r²SCAN+rVV10 predicts that Rb3CuCd2Cl9 (space group P-3m1, no. 164) has a nearest neighbours (Cu–Cl) of 2.42 Å, a nearest neighbours (Cd–Cl) of 2.58 Å and a nearest neighbours (Rb–Cl) of 3.56 Å. r2SCAN gives Sc2Au4Zn5 (space group Fmmm, no. 69) a nearest neighbours (Zn–Zn) of 2.52 Å, a nearest neighbours (Au–Zn) of 2.58 Å and a nearest neighbours (Sc–Au) of 2.94 Å. r2SCAN gives BaAlIO6 (space group P312, no. 149) a nearest neighbours (I–O) of 1.89 Å, a nearest neighbours (Al–O) of 1.92 Å and a nearest neighbours (Ba–O) of 2.69 Å. r²SCAN+rVV10 gives C2H7N5O4 (space group P21/c, no. 14) a nearest neighbours (H–N) of 1.01 Å, a nearest neighbours (C–H) of 1.08 Å, a nearest neighbours (O–N) of 1.25 Å and a nearest neighbours (C–N) of 1.32 Å. r2SCAN predicts that YAl8 (space group I4/mmm, no. 139) has a nearest neighbours (Al–Al) of 2.73 Å and a nearest neighbours (Y–Al) of 3.02 Å. r²SCAN+U gives Rb2Pu2O7 (space group P21/c, no. 14) a nearest neighbours (Pu–O) of 1.82 Å and a nearest neighbours (Rb–O) of 2.78 Å. r2SCAN predicts that YRuIrGe2 (space group I-4m2) has a nearest neighbours (Ir–Ge) of 2.43 Å, a nearest neighbours (Ru–Ge) of 2.43 Å and a nearest neighbours (Y–Ge) of 3.22 Å. r2SCAN gives NbCrNi (space group Amm2, no. 38) a nearest neighbours (Cr–Cr) of 2.36 Å, a nearest neighbours (Ni–Ni) of 2.36 Å, a nearest neighbours (Cr–Ni) of 2.40 Å, a nearest neighbours (Nb–Ni) of 2.82 Å and a nearest neighbours (Nb–Cr) of 2.83 Å. r2SCAN predicts that Cs2RbCrH6 (space group Fm-3m, no. 225) has a nearest neighbours (Cr–H) of 1.76 Å, a nearest neighbours (Rb–H) of 2.77 Å and a nearest neighbours (Cs–H) of 3.24 Å. r2SCAN gives Rb3Li2AuF9 (space group P-3m1, no. 164) a nearest neighbours (Li–F) of 1.84 Å, a nearest neighbours (Au–F) of 2.01 Å and a nearest neighbours (Rb–F) of 2.89 Å. r2SCAN gives Zr2ON2 (space group P1) a nearest neighbours (Zr–N) of 2.09 Å and a nearest neighbours (Zr–O) of 2.11 Å. r²SCAN+rVV10 gives ordered Cs0.2Rb0.8I (space group R-3m, no. 166) a nearest neighbours (Rb–I) of 3.66 Å and a nearest neighbours (Cs–I) of 3.81 Å. r2SCAN predicts that Sr8CuGa2 (space group C2/m) has a nearest neighbours (Sr–Ga) of 3.23 Å and a nearest neighbours (Sr–Cu) of 3.36 Å. r2SCAN predicts that Zr2NbRu (space group P4/mmm, no. 123) has a nearest neighbours (Zr–Ru) of 2.82 Å and a nearest neighbours (Zr–Nb) of 3.00 Å. r²SCAN+rVV10 gives MoRe2Te4 (space group P1) a nearest neighbours (Mo–Mo) of 2.64 Å, a nearest neighbours (Re–Re) of 2.65 Å and a nearest neighbours (Re–Te) of 2.69 Å. r2SCAN predicts that CaIrGaSn (space group Amm2) has a nearest neighbours (Ir–Ga) of 2.61 Å, a nearest neighbours (Ir–Sn) of 2.68 Å and a nearest neighbours (Ca–Ir) of 2.86 Å. r2SCAN gives AgNiTe2 (space group R-3m, no. 166) a nearest neighbours (Ni–Te) of 2.63 Å and a nearest neighbours (Ag–Te) of 2.99 Å. r²SCAN+rVV10 predicts that RbGaZrCl6 (space group P-31c, no. 163) has a nearest neighbours (Zr–Cl) of 2.48 Å, a nearest neighbours (Ga–Cl) of 2.94 Å and a nearest neighbours (Rb–Cl) of 3.22 Å. r²SCAN+rVV10 predicts that RbLuZnS3 (space group Cmcm) has a nearest neighbours (Zn–S) of 2.29 Å, a nearest neighbours (Lu–S) of 2.69 Å and a nearest neighbours (Rb–S) of 3.32 Å. r2SCAN gives LiTlHgF6 (space group P-31c, no. 163) a nearest neighbours (Li–F) of 2.03 Å, a nearest neighbours (Tl–F) of 2.17 Å and a nearest neighbours (Hg–F) of 2.31 Å. r2SCAN gives Ti2Nb3Al4 (space group C2/m, no. 12) a nearest neighbours (Ti–Nb) of 2.76 Å, a nearest neighbours (Al–Al) of 2.80 Å and a nearest neighbours (Nb–Al) of 2.82 Å. r2SCAN predicts that Ag2Al5 (space group R-3m, no. 166) has a nearest neighbours (Ag–Al) of 2.79 Å and a nearest neighbours (Al–Al) of 2.79 Å. r2SCAN predicts that YNi2Al5 (space group Immm, no. 71) has a nearest neighbours (Ni–Al) of 2.29 Å and a nearest neighbours (Y–Ni) of 3.10 Å. r2SCAN gives ScMgRhIr (space group F-43m, no. 216) a nearest neighbours (Mg–Rh) of 2.73 Å, a nearest neighbours (Sc–Ir) of 2.73 Å and a nearest neighbours (Sc–Rh) of 2.73 Å.